Within r²SCAN, NbTi5 [Amm2, No. 38] is found to have a ⟨q_Bader⟩(Ti) of 0.27 e and a ⟨q_Bader⟩(Nb) of -1.36 e.

Within r²SCAN, Ag4Na3F8 [C2/m, No. 12] is found to have a ⟨q_Bader⟩(Na) of 0.90 e, a ⟨q_Bader⟩(Ag) of 0.86 e and a ⟨q_Bader⟩(F) of -0.77 e.

Within r²SCAN, Ac2Hg3O6 [C2/m] is found to have a ⟨q_Bader⟩(Hg) of 0.82 e, a ⟨q_Bader⟩(Ac) of 2.33 e and a ⟨q_Bader⟩(O) of -1.19 e.

Within r²SCAN, Pt3PdV2 [Pmm2, No. 25] is found to have a ⟨q_Bader⟩(V) of 1.27 e, a ⟨q_Bader⟩(Pd) of -0.40 e and a ⟨q_Bader⟩(Pt) of -0.71 e.

CaPb2As2O6 [C2/m] was studied in r²SCAN, where its ⟨q_Bader⟩(Ca) equals 1.62 e, its ⟨q_Bader⟩(Pb) equals 1.35 e, its ⟨q_Bader⟩(As) equals 1.67 e and its ⟨q_Bader⟩(O) equals -1.28 e.

Within r²SCAN, Rh2MgLa2 [P4/mbm, No. 127] is found to have a ⟨q_Bader⟩(La) of 1.29 e, a ⟨q_Bader⟩(Mg) of 1.05 e and a ⟨q_Bader⟩(Rh) of -1.81 e.

Within r²SCAN, Be22Mo [Fd-3m, No. 227] is found to have a ⟨q_Bader⟩(Mo) of -3.43 e.

SnAl2AgBa [I4mm, No. 107] was studied in r²SCAN, where its ⟨q_Bader⟩(Ba) equals 1.23 e, its ⟨q_Bader⟩(Ag) equals -1.52 e, its ⟨q_Bader⟩(Al) equals 0.85 e and its ⟨q_Bader⟩(Sn) equals -1.40 e.

Within r2SCAN+rVV10, Ca2Rb3Br7 [I4/mmm, No. 139] is found to have a ⟨q_Bader⟩(Rb) of 0.88 e, a ⟨q_Bader⟩(Ca) of 1.54 e and a ⟨q_Bader⟩(Br) of -0.82 e.

Within r²SCAN, BiAu4Ag [P6/mmm, No. 191] is found to have a ⟨q_Bader⟩(Ag) of 0.25 e, a ⟨q_Bader⟩(Au) of -0.25 e and a ⟨q_Bader⟩(Bi) of 0.73 e.

C5H4MnN2O5 [P21] was studied in r2SCAN+rVV10, where its ⟨q_Bader⟩(Mn) equals 1.61 e, its ⟨q_Bader⟩(C) equals 1.10 e, its ⟨q_Bader⟩(O) equals -1.28 e, its ⟨q_Bader⟩(N) equals -1.33 e and its ⟨q_Bader⟩(H) equals 0.50 e.

Ca3Na2Br6Cl2 [R-3m, No. 166] was studied in r2SCAN+rVV10, where its ⟨q_Bader⟩(Na) equals 0.89 e, its ⟨q_Bader⟩(Ca) equals 1.57 e, its ⟨q_Bader⟩(Br) equals -0.81 e and its ⟨q_Bader⟩(Cl) equals -0.81 e.

Within r²SCAN, Al4Mn [Cm, No. 8] is found to have a ⟨q_Bader⟩(Mn) of -2.21 e and a ⟨q_Bader⟩(Al) of 0.55 e.

Within r2SCAN+rVV10, GaRbBr3 [P21/c, No. 14] is found to have a ⟨q_Bader⟩(Rb) of 0.86 e, a ⟨q_Bader⟩(Ga) of 0.96 e and a ⟨q_Bader⟩(Br) of -0.61 e.

CuRb4CsSb2 [R-3m, No. 166] was studied in r2SCAN+rVV10, where its ⟨q_Bader⟩(Cs) equals 0.66 e, its ⟨q_Bader⟩(Rb) equals 0.70 e, its ⟨q_Bader⟩(Cu) equals -0.37 e and its ⟨q_Bader⟩(Sb) equals -1.55 e.

Ba2Au3ZnGa4 [P-4m2] was studied in r²SCAN, where its ⟨q_Bader⟩(Ba) equals 1.29 e, its ⟨q_Bader⟩(Au) equals -1.08 e, its ⟨q_Bader⟩(Zn) equals -0.10 e and its ⟨q_Bader⟩(Ga) equals 0.18 e.

Within r2SCAN+rVV10, KRb2As2Cl9 [P321, No. 150] is found to have a ⟨q_Bader⟩(Rb) of 0.88 e, a ⟨q_Bader⟩(K) of 0.90 e, a ⟨q_Bader⟩(As) of 1.36 e and a ⟨q_Bader⟩(Cl) of -0.60 e.

Within r²SCAN, AlIr2Sc4 [R-3m, No. 166] is found to have a ⟨q_Bader⟩(Sc) of 1.51 e, a ⟨q_Bader⟩(Ir) of -2.86 e and a ⟨q_Bader⟩(Al) of -0.30 e.

ReRbCl4 [Cmcm, No. 63] was studied in r2SCAN+rVV10, where its ⟨q_Bader⟩(Rb) equals 0.88 e, its ⟨q_Bader⟩(Re) equals 1.34 e and its ⟨q_Bader⟩(Cl) equals -0.55 e.

Ag3In2(AsO4)3 [C2/c] was studied in r²SCAN, where its ⟨q_Bader⟩(Ag) equals 0.73 e, its ⟨q_Bader⟩(In) equals 2.06 e, its ⟨q_Bader⟩(As) equals 2.81 e and its ⟨q_Bader⟩(O) equals -1.23 e.

BaPd2Al [R-3m] was studied in r²SCAN, where its ⟨q_Bader⟩(Ba) equals 1.24 e, its ⟨q_Bader⟩(Pd) equals -1.33 e and its ⟨q_Bader⟩(Al) equals 1.42 e.

Li8CdTl3 [Cm] was studied in r²SCAN, where its ⟨q_Bader⟩(Li) equals 0.85 e, its ⟨q_Bader⟩(Cd) equals -1.50 e and its ⟨q_Bader⟩(Tl) equals -1.76 e.

Within r²SCAN, PdCa5 [Pmma, No. 51] is found to have a ⟨q_Bader⟩(Pd) of -3.03 e.

Within r2SCAN+rVV10, Cs2LiGdCl6 [Fm-3m] is found to have a ⟨q_Bader⟩(Cs) of 0.87 e, a ⟨q_Bader⟩(Li) of 0.92 e, a ⟨q_Bader⟩(Gd) of 2.08 e and a ⟨q_Bader⟩(Cl) of -0.79 e.

C12H8Cl2N2O5 [P-1, No. 2] was studied in r2SCAN+rVV10, where its ⟨q_Bader⟩(C) equals 0.34 e, its ⟨q_Bader⟩(H) equals 0.25 e, its ⟨q_Bader⟩(O) equals -0.93 e, its ⟨q_Bader⟩(N) equals -0.48 e and its ⟨q_Bader⟩(Cl) equals -0.20 e.

ScTiCo [P4/nmm] was studied in r²SCAN, where its ⟨q_Bader⟩(Sc) equals 1.39 e, its ⟨q_Bader⟩(Ti) equals 0.99 e and its ⟨q_Bader⟩(Co) equals -2.37 e.

MgCu4Sn-type Ni4MgY was studied in r²SCAN, where its ⟨q_Bader⟩(Y) equals 1.52 e, its ⟨q_Bader⟩(Mg) equals 1.53 e and its ⟨q_Bader⟩(Ni) equals -0.76 e.

ordered LiInSe1.5S0.5 [C2, No. 5] was studied in r2SCAN+rVV10, where its ⟨q_Bader⟩(Li) equals 0.88 e, its ⟨q_Bader⟩(In) equals 1.21 e, its ⟨q_Bader⟩(Se) equals -1.01 e and its ⟨q_Bader⟩(S) equals -1.14 e.

Within r2SCAN+rVV10, C12H14N4O8P2 [P-1, No. 2] is found to have a ⟨q_Bader⟩(C) of 0.36 e, a ⟨q_Bader⟩(H) of 0.36 e, a ⟨q_Bader⟩(P) of 3.88 e, a ⟨q_Bader⟩(O) of -1.51 e and a ⟨q_Bader⟩(N) of -1.30 e.

GeOsS [Pmn21] was studied in r²SCAN, where its ⟨q_Bader⟩(Ge) equals 0.55 e, its ⟨q_Bader⟩(Os) equals 0.09 e and its ⟨q_Bader⟩(S) equals -0.63 e.

CsPO2Cl2 [Pnma, No. 62] was studied in r²SCAN, where its ⟨q_Bader⟩(Cs) equals 0.92 e, its ⟨q_Bader⟩(P) equals 3.40 e, its ⟨q_Bader⟩(O) equals -1.51 e and its ⟨q_Bader⟩(Cl) equals -0.64 e.

Within r²SCAN, YNp5P6 [C2/m] is found to have a ⟨q_Bader⟩(Y) of 1.83 e, a ⟨q_Bader⟩(Np) of 1.63 e and a ⟨q_Bader⟩(P) of -1.66 e.